Simulation summary

beta-trisilicon tetranitride, substitutional O impurity at the N site, N site with 3 Si ligands, mean bond length 1.74 Å, net spin moment 1 μB when the charge is -2 and 0 μB when it is -3, metastable geometry at charge -2 / HSE06 hybrid DFT (remark: it has rearranged away from the named sites; one charge is never the lowest (negative U); such values missed their lab check) / free-to-bound emission linewidth at 0 K (electron capture in charge state -2) 0.61 eV / emission linewidth at 0 K for hole capture by the -3 charge state 0.60 eV
gas-phase DEA channel Ge(SiH₃)₄ + e⁻ → Ge(SiH₃)₃⁻ + SiH₃ / PBE0-D3(BJ)//ωB97X-D3(BJ) (remark: not checked against measurements) / Eth (thermochemical, 0 K) 0.43 eV
bare Mo(110) versus amorphous Si₃N₄ with surface densities of 4.3 nm⁻² NH₂ and 4.3 nm⁻² NH, initial uptake of tetrakis(dimethylamido)molybdenum after the inhibitor aniline (100 Pa; a full layer wherever it stays), p_precursor = 10 Pa / transition-state theory on rev-vdW-DF2//r2SCAN+rVV10 (no better than guessing on published processes) (remark: this method missed its lab check on sticking probabilities; first steps on ideal surfaces, not a film's selectivity; one patch of a glass that a learned potential made; the reference surface relaxed to a lower form; the slab has a lower form; this approach missed its lab check on selectivity) / log10 uptake rate on Mo(110) minus log10 uptake rate on Si₃N₄ at 150 °C -15.2 / log10 uptake rate on Mo(110) minus log10 uptake rate on Si₃N₄ at 250 °C -12.8 / log10 uptake rate on Mo(110) minus log10 uptake rate on Si₃N₄ at 350 °C -11.2
pair of neutral Ni and Pt atoms in vacuum, lowest-lying state found, measured from the free-atom dissociation limit / scalar-relativistic ωB97M-V (remark: not checked against measurements) / interaction potential at an internuclear distance of 0.35 Å 7706.6 eV / interaction potential at an internuclear distance of 0.4 Å 5218.5 eV / interaction potential at an internuclear distance of 0.45 Å 3662.1 eV / interaction potential at an internuclear distance of 0.5 Å 2635.7 eV / interaction potential at an internuclear distance of 0.6 Å 1399.2 eV / interaction potential at an internuclear distance of 0.7 Å 758.9 eV